Relaxed structures from a DFT study of the reaction O-Ni(acac)* + H2S → O-Ni(SH)* + Hacac (co-reactant's ligand exchange; following O-H* + Ni(acac)2 → O-Ni(acac)* + Hacac; the grafted Ni is bonded to one O and one OH of the surface) on α-cristobalite SiO2(101) with 4.9 single silanols per nm²

They can include metastable forms and reference structures, such as a clean host or a free molecule. Learned potentials proposed many of the starting structures, and made any amorphous part.

A slab (H16NiO64SSi32, net moment 2 μB), relaxed in r2SCAN+rVV10 with the first 40 atoms held:
114
Lattice="12.8567 0 0 -2.0524 12.6918 0 0 0 27.5" pbc="T T F"
H 7.08 2.814 6
H 3.353 5.987 6
H -0.375 9.16 6
H 8.755 12.333 6
H 1.73 0.184 6.474
H 10.859 3.357 6.474
H 7.132 6.53 6.474
H 3.405 9.703 6.474
O 5.86 1.102 7.332
O 2.133 4.275 7.332
O 11.262 7.448 7.332
O 7.535 10.621 7.332
Si 6.589 2.542 7.355
Si 2.862 5.715 7.355
Si -0.866 8.888 7.355
Si 8.264 12.061 7.355
Si 2.254 0.294 7.843
O 9.266 0.518 7.774
Si 11.383 3.467 7.843
O 5.539 3.691 7.774
Si 7.656 6.64 7.843
O 1.812 6.864 7.774
Si 3.929 9.813 7.843
O 10.942 10.037 7.774
O 0 2.816 7.898
O 9.129 5.989 7.898
O 5.402 9.162 7.898
O 1.675 12.335 7.898
Si 5.232 0.017 8.345
O 2.383 1.84 8.29
Si 1.505 3.19 8.345
O 11.512 5.013 8.29
Si 10.634 6.363 8.345
O 7.785 8.186 8.29
Si 6.907 9.536 8.345
O 4.058 11.358 8.29
O 7.806 2.577 8.414
O 4.078 5.75 8.414
O 0.351 8.923 8.414
O 9.48 12.096 8.414
Si 9.102 1.719 8.847
Si 5.38 4.894 8.846
O 10.409 2.67 8.865
O 6.681 5.849 8.865
Si 1.649 8.066 8.862
O 2.956 9.015 8.863
Si 10.774 11.239 8.853
O -0.774 12.189 8.866
O 5.267 0.641 9.833
O 1.557 3.791 9.844
O 10.678 7.004 9.823
O 6.924 10.173 9.826
O 8.871 1.145 10.335
O 5.205 4.313 10.345
O 1.453 7.517 10.371
O 10.525 10.692 10.351
O 0.128 2.082 11.244
O 9.277 5.281 11.208
O 1.837 11.578 11.217
Si 4.648 0.308 11.283
Si 0.908 3.498 11.286
Si 10.034 6.713 11.267
O 5.52 8.482 11.256
Si 6.292 9.906 11.284
O -0.11 4.694 11.642
O 8.993 7.886 11.634
O 3.588 1.488 11.655
O 5.271 11.095 11.659
Si 9.414 1.315 11.848
Si 5.726 4.521 11.862
Si 1.94 7.681 11.913
Si 11.067 10.816 11.871
O 10.878 0.65 11.971
O -0.313 10.189 11.952
O 7.194 3.903 12.094
O 3.423 7.068 12.094
O 9.577 2.874 12.25
Si 8.747 4.254 12.35
O 5.806 6.073 12.276
O 5.801 0.365 12.408
Si 12.391 1.051 12.35
O 2.079 3.479 12.418
O 11.203 6.712 12.384
Si 4.962 7.45 12.379
O 2.025 9.221 12.385
O 7.479 9.913 12.379
Si 1.194 10.614 12.374
O -1.673 12.364 12.358
Si 3.448 2.684 12.711
O 8.39 0.565 12.837
O 4.685 3.704 12.807
Si -0.347 5.839 12.765
O 0.927 6.826 12.848
Si 8.772 9.028 12.764
O 10.064 9.997 12.842
Si 5.09 12.232 12.806
O 12.51 1.826 13.778
O 8.951 4.946 13.812
O 1.268 11.383 13.769
O 5.109 8.111 13.855
O 3.359 1.938 14.202
H -0.443 4.177 14.247
H 9.851 4.916 14.165
O -0.696 5.106 14.18
H 6.006 8.239 14.191
O 8.413 8.328 14.188
H 8.727 7.429 14.33
O 4.98 11.595 14.284
H 4.45 10.8 14.392
H -0.045 1.315 14.549
Ni 2.706 0.053 14.755
H 3.635 2.461 14.961
H 1.494 2.002 16.231
S 1.376 0.663 16.315
